DFT results

With r2SCAN+rVV10 with HSE06 band edges, we obtain for a Pd(110) contact on Rb2ZnCl4(010) (remark: this method failed a lab check: a barrier's change between two metals on one substrate) a φ_Bn of 2.09 eV and a φ_Bp of 3.87 eV.

With r2SCAN with HSE06 band edges, we obtain for LaCu2/BeTe(001) (remark: this method failed its lab check) a φ_Bn of 1.69 eV and a φ_Bp of 0.72 eV.

With r2SCAN with HSE06 band edges, we obtain for WSi2/BP(001) (remark: this method failed a lab check: a barrier's change between two contacts on one III–V crystal; this method failed a lab check: a barrier's change between two nitrides or other such compounds on Si or Ge) a φ_Bn of 0.92 eV and a φ_Bp of 1.03 eV.

With r2SCAN+rVV10 with HSE06 band edges, we obtain for a PtTe contact to ML HfS2 (remark: this method failed a lab check: a barrier's change between two contacts, against spectra) a φ_Bn of 0.289 eV and a φ_Bp of 1.764 eV.

With r2SCAN with hybrid band edges, we obtain for Lu0.9Hf0.1O1.55/GaN (remark: a learned potential made the glass; this method failed a lab check: barrier for electrons) a CBO (Lu0.9Hf0.1O1.55 minus GaN) of 1.531 eV.

With r2SCAN with HSE06 band edges, we obtain for Pt3Pb/Ge(110) (remark: this method failed its lab check) a φ_Bn of 0.67 eV and a φ_Bp of -0.02 eV.

Calculations on TiNi/AlN(0001) with r2SCAN with HSE06 band edges (remark: this method failed its lab check) yield a φ_Bn of 2.77 eV and a φ_Bp of 2.84 eV.

Calculations on WB on O-terminated diamond(001) with r2SCAN with HSE06 band edges (remark: this method failed its lab check) yield a φ_Bn of 3.97 eV and a φ_Bp of 1.33 eV.

Calculations on VIr/AlGaN2(10-10) with r2SCAN with HSE06 band edges (remark: this method failed its lab check) yield a φ_Bn of 1.83 eV and a φ_Bp of 2.35 eV.

Calculations on amorphous Sc2Ti2O7 on Si with r2SCAN with hybrid band edges (remark: a learned potential made the glass; this method failed its lab check) yield a CBO (Sc2Ti2O7 minus Si) of 0.273 eV and a VBO (barrier for holes from Si into Sc2Ti2O7) of 3.698 eV.

With r2SCAN with HSE06 band edges, we obtain for NiAl on InAlAs2(001) (remark: this method failed a lab check: a barrier's change between two contacts on one III–V crystal; this method failed a lab check: a barrier's change between two nitrides or other such compounds on Si or Ge) a φ_Bn of 0.52 eV and a φ_Bp of 0.84 eV.

With r2SCAN with HSE06 band edges, we obtain for Ag/SiGe(001) a φ_Bn of 0.79 eV and a φ_Bp of 0.25 eV.

Calculations on TiN/6H-SiC(000-1) with r2SCAN with HSE06 band edges (remark: this method failed its lab check) yield a φ_Bn of 0.14 eV and a φ_Bp of 2.77 eV.

With r2SCAN+rVV10 with HSE06 band edges, we obtain for a HfB12(111) contact on MoO3(100) (remark: this method failed a lab check: a barrier's change between two metals on one substrate) a φ_Bn of 0.23 eV and a φ_Bp of 2.97 eV.

Calculations on the Y2Si2O7(110) (thortveitite type)–Ni(001) interface with r2SCAN+rVV10 with HSE06 band edges yield a φ_Bn of 2.57 eV.

With r2SCAN with HSE06 band edges, we obtain for ScGe/H-terminated diamond(110) (remark: this method failed its lab check) a φ_Bn of 4.90 eV and a φ_Bp of 0.40 eV.

Calculations on a TmAu(110) contact on ZnSe(110) with r2SCAN+rVV10 with HSE06 band edges (remark: this method failed a lab check: a barrier's change between two metals on one substrate; 4f levels left out) yield a φ_Bn of 0.64 eV and a φ_Bp of 1.70 eV.

Calculations on a RuAl(110) contact to ML WSe2 with r2SCAN+rVV10 with HSE06 band edges (remark: this method failed a lab check: a barrier's change between two contacts, against spectra) yield a φ_Bn of 0.849 eV and a φ_Bp of 0.90 eV.

Calculations on a TaC(100) contact on As2S3(010) with r2SCAN+rVV10 with HSE06 band edges (remark: this method failed a lab check: a barrier's change between two metals on one substrate) yield a φ_Bn of 0.77 eV and a φ_Bp of 1.93 eV.

With r2SCAN with HSE06 band edges, we obtain for NiZn/6H-SiC(0001) (remark: this method failed its lab check) a φ_Bn of 1.16 eV and a φ_Bp of 1.75 eV.

With r2SCAN with HSE06 band edges, we obtain for Yb3Si5/ZnO(0001) (remark: this method failed its lab check) a φ_Bn of -0.54 eV and a φ_Bp of 3.04 eV.

Calculations on YH2 on AlGaN2(000-1) with r2SCAN with HSE06 band edges (remark: this method failed its lab check) yield a φ_Bn of 1.12 eV and a φ_Bp of 3.06 eV.

Calculations on a CoSi(110) contact on GaP(110) with r2SCAN+rVV10 with HSE06 band edges (remark: this method failed a lab check: a barrier's change between two metals on one substrate) yield a φ_Bn of 1.18 eV and a φ_Bp of 1.04 eV.

With r2SCAN with HSE06 band edges, we obtain for Ni2Ga3/In2AsP(001) (remark: this method failed its lab check) a φ_Bn of 0.07 eV and a φ_Bp of 0.68 eV.

Calculations on ZrGe/InAlP2(001) with r2SCAN with HSE06 band edges (remark: this method failed its lab check) yield a φ_Bn of 1.09 eV and a φ_Bp of 1.14 eV.

Calculations on VB2/ZnO(0001) with r2SCAN with HSE06 band edges (remark: this method failed its lab check) yield a φ_Bn of -0.10 eV and a φ_Bp of 2.60 eV.

With r2SCAN+rVV10 with HSE06 band edges, we obtain for the BaO-terminated BaSnO3(001) (cubic perovskite type)–In(101) interface a φ_Bn of -0.64 eV.

Calculations on a Rh(100) contact to ML WS2 with r2SCAN+rVV10 with HSE06 band edges (remark: this method failed a lab check: a barrier's change between two contacts, against spectra) yield a φ_Bn of 0.969 eV and a φ_Bp of 1.097 eV.

Calculations on a Co2MnSi(111) contact on AgCuS(100) with r2SCAN+rVV10 with HSE06 band edges (remark: this method failed a lab check: a barrier's change between two metals on one substrate) yield a φ_Bn of 0.57 eV and a φ_Bp of 0.56 eV.

Calculations on Fd-3m LaMg2(111) on P41212 MgAs4(100) with r2SCAN+rVV10 with HSE06 band edges (remark: this method failed a lab check: a barrier's change between two metals on one substrate) yield a φ_Bn of 0.39 eV and a φ_Bp of 1.02 eV.

With r2SCAN+rVV10 with HSE06 band edges, we obtain for a TiN(100) contact on PdS(001) (remark: this method failed a lab check: a barrier's change between two metals on one substrate) a φ_Bn of -0.08 eV and a φ_Bp of 0.96 eV.

Calculations on Er0.5Mg0.5O0.91N0.23/ML WSe2 with r2SCAN with hybrid band edges (remark: a learned potential made the glass; this method failed its lab check; 4f levels left out) yield a CBO (Er0.5Mg0.5O0.91N0.23 minus WSe2) of 2.204 eV and a VBO (barrier for holes from WSe2 into Er0.5Mg0.5O0.91N0.23) of -0.10 eV.